Formula	Symmetry	System	Theory	Remark	¹⁷O A-tensor eigenvalue of smallest magnitude [MHz]	Principal component of A(¹⁷O) with the second-largest magnitude [MHz]	Largest-magnitude principal value of the ¹⁷O hyperfine tensor [MHz]	A_iso^core(¹⁷O) [MHz]
monoclinic hafnia	-	vanadium at the Hf position, charge -1, spin 1, about C1 symmetry, nucleus: O with 3 Hf at 2.12 to 2.18 Å and 1 V at 2.30 Å, 2.3 Å from the atom with the most spin	HSE06 hybrid DFT	-	0.36	0.94	3.09	-0.61
magnesium oxide	Fm-3m	B-H pair (B(Mg)–H(i)), charge +1, spin 1/2, about Cs symmetry, nucleus: O with 5 Mg at 1.99 to 2.07 Å, 2.79 Å from the atom with the most spin, mean of 2 alike	HSE06 hybrid DFT	this charge is never the stable one	-15.2	-15.2	-28.1	3.05
α-aluminum oxide	-	C-Cu pair (C(O)–Cu(i)), charge +1, spin 1, about C1 symmetry, nucleus: O with 4 Al at 1.84 to 2.03 Å, 2.58 Å from the atom with the most spin	HSE06 hybrid DFT	-	-11.8	-12.0	-25.0	3.23